Computed values

Ir/Mo(110) (single adatom, 3% biaxial tensile strain) by r2SCAN+rVV10 => closest Mo separation at the energetically most favourable adsorption site 2.43 angstrom, vertical distance above the outermost atom of the clean surface, at the minimum-energy site 1.71 angstrom, Bader charge at the preferred adsorption site -0.91 e, adatom local spin magnetic moment, magnitude, by Hirshfeld analysis at the energetically most favourable site 0.00 Bohr magnetons